DFT results

Q: What does r2SCAN give for Ca1 Cu1 La1 Pd1 (Amm2)?
A: The incompressibility is 53 GPa.

Q: What does r2SCAN give for Sc4RhIn12 (Im-3m)?
A: The incompressibility is 73 GPa.

Q: What does r2SCAN give for Ag1 Au1 Ca1 Sr1 (Amm2)?
A: The incompressibility is 40 GPa.

Q: What does r2SCAN give for In2 Pd2 Ti1 (Pmmn)?
A: The incompressibility is 117 GPa.

Task: estimate the r²SCAN+rVV10 result for Cu2(NO3)4·5H2O (C2/c).
Answer: incompressibility 26 GPa

Q: What does r2SCAN give for Y6Ge3S14 (P3)?
A: The incompressibility is 60 GPa.

Task: estimate the r2SCAN result for SrNiCu2 (R3m).
Answer: incompressibility 68 GPa

Q: What does r2SCAN give for Be1 P2 Sr2 (Cmc21)?
A: The incompressibility is 48 GPa.

Task: estimate the r2SCAN result for Ir1 Ni1 Si1 (F-43m).
Answer: incompressibility 233 GPa

Task: estimate the r2SCAN result for La2 Ni1 Rh1 Si4 (Amm2).
Answer: incompressibility 111 GPa

Task: estimate the r²SCAN+U result for sarcopside-type Fe3(PO4)2.
Answer: incompressibility 98 GPa

Task: estimate the r²SCAN+rVV10 result for Al1 Se3 Si1 (P-31m).
Answer: incompressibility 37 GPa

Task: estimate the r2SCAN result for Ti6CSb (R-3).
Answer: incompressibility 133 GPa

Q: What does r2SCAN give for Ag1 Al1 Hg2 S4 (I-42m)?
A: The incompressibility is 63 GPa.

Q: What does r2SCAN give for Cr6 Ga1 Si1 (Pm-3)?
A: The incompressibility is 94 GPa.

Q: What does r2SCAN give for As1 C1 Mn3 (Cmcm)?
A: The incompressibility is 95 GPa.